DFT results

r2SCAN+rVV10 run on pristine anatase TiO₂(101), surface O atom (bonded to 3 Ti, and to Hf of the adsorbate; 0.5 Å below the adsorbate-free surface's top heavy atom) beside the adsorbed product of the step HfCl4 → HfCl3* + Cl*, at a coverage of 0.86/nm² (remark: the product may have lower forms) finished: minimum bond distance r_min(O–Ti) = 1.98 angstrom, largest bonded O–Ti distance = 2.22 angstrom, d(O–Hf_ads) = 2.27 angstrom